α-cristobalite SiO2(101) with 4.9 single silanols per nm², band of the bend of CH bonded to two C and Hf (mixed with the C-C stretch of CH bonded to two C and Hf; O-C stretch of CH3 bonded to O; the 2nd highest in wavenumber of 5 such; 6 modes per cell) at the reacting site after the step O-H* + Hf(MeCp)2Me(OMe) → O-Hf(MeCp)2(OMe)* + CH4, 1.6 nm² cell
functional: PBEsol
remark: such values missed their lab check in r2SCAN+rVV10; the product may have lower forms
intensity-weighted harmonic frequency ΣI_iω_i/ΣI_i: 1047 cm^-1

HfZrO₄ (space group Pc), Sr_Hf-C_O complex, polar orthorhombic phase, Hf and Zr in alternate (001) planes, charge +4, at a 3-fold site of O, C1 symmetry, local vibrational mode: the 4th highest of 5
functional: r2SCAN
remark: its lab check passed, but had no case like this; the structure changed as it relaxed
harmonic vibrational wavenumber: 857 cm^-1
harmonic frequency with ¹³C substituted for ¹²C at the defect C atom: 835 cm^-1